Simulation summary

Formula	Symmetry	System	Theory	Remark	Result
monoclinic Mg$_4$MnO$_5$	C2/m, monoclinic	(201) face, half a plane of O termination above Mg and O, from the bulk band edges	r²SCAN+U	-	electron affinity 0.9 eV
monoclinic Ag$_2$PO$_3$F (silver monofluorophosphate)	C2/c, monoclinic	antisite O on the F sublattice, in the growth environment that most promotes this defect	r²SCAN with HSE06 band edges	further charges may be stable	defect formation energy of the 0 charge state for E$_F$ at the valence band edge 0.52 eV; defect formation energy of the -1 charge state for E$_F$ at the valence band edge 1.84 eV
BaGeF6	R-3	(14-50) surface, ending in F (out of BaGeF2) over half a plane of F, half a plane of F, BaGeF (out of BaGeF2) and 2 F	r²SCAN	-	occupied surface-state energy referenced to the valence band top 0.46 eV; mean tensile surface stress (τ$_{11}$ + τ$_{22}$)/2 0.6 N/m
β-gallium oxide	C2/m, monoclinic	Ti substituting for Ga	PBE0	-	(+1/0) donor level above the valence band 3.90 eV
orthorhombic Ca$_3$Au	Pnma, orthorhombic	(100) face, Ca termination above Au	r²SCAN	-	mean tensile surface stress (τ$_{11}$ + τ$_{22}$)/2 0.4 N/m
orthorhombic Co$_3$V$_2$O$_8$ (cobalt orthovanadate)	Cmc2$_1$, orthorhombic	(110) face, O termination above half a plane of O and CoVO, from the bulk band edges	HSE	-	electron affinity 4.7 eV
monoclinic InAlTe$_3$	Cc, monoclinic	antisite Te on the In sublattice	r²SCAN+rVV10 with HSE06 band edges	further charges may be stable	(0/-1) acceptor level above the valence band 0.63 eV; (0/-1) acceptor level below the conduction band 0.98 eV; (-1/-2) double acceptor level above the valence band 1.36 eV; (-1/-2) double acceptor level below the conduction band 0.25 eV; (-2/-3) triple acceptor level above the valence band 1.40 eV; (-2/-3) triple acceptor level below the conduction band 0.20 eV
diamond-cubic silicon	-	diffusion of interstitial As, 1- charge state	HSE	-	E$_{mig}$ for diffusion in three dimensions 0.66 eV
tetragonal Ba$_3$P$_2$ (barium phosphide)	I$\bar{4}$2d, tetragonal	(001) face, 2 Ba termination above 2 P, from the bulk band edges	HSE	-	electron affinity 2.3 eV
tetragonal SrAgSF	P4/nmm, tetragonal	missing F atom, in the growth environment that most promotes this defect	r²SCAN with HSE06 band edges	The perfect crystal gains by a distortion that a defect or a carrier set off in another calculation, so it is probably unstable at 0 K, and these numbers are for the undistorted form	E$_{form}$ (E$_F$ at midgap) 1.16 eV
ZnTa2O6	P42/mnm	interstitial O, in the growth that favours it most	r²SCAN with HSE06 band edges	-	E$_{form}$ (E$_F$ at midgap) 2.88 eV
La4N3	R-3m	-	r²SCAN+rVV10	-	magnetic moment 0.1 μ_B/atom